First-principles data

HSE06+BSE predicts that cubic LiPF<sub>6</sub> [Fm-3m] has a lowest direct exciton binding energy of 3.717 eV, an energy of the first bright exciton of 7.674 eV and a refractive index at 589 nm including excitonic effects of 1.385.
HSE06+BSE predicts that rock salt SrO has a lowest direct exciton binding energy of 0.432 eV, an energy of the first bright exciton of 4.432 eV and a refractive index at 589 nm including excitonic effects of 2.071. Measurements on it find a refractive index of 1.87 (at 589.3 nm, 293 K).
HSE06+BSE predicts that orthorhombic Rb<sub>2</sub>H<sub>4</sub>SeSI<sub>2</sub> [Pmm2] has a lowest direct exciton binding energy of 1.305 eV and a refractive index at 589 nm including excitonic effects of 1.932.
G0W0+BSE predicts that trigonal PbLaSbO<sub>6</sub> [P312] (remark: doubtful) has a lowest direct exciton binding energy of 0.517 eV and a refractive index at 589 nm including excitonic effects of 1.996.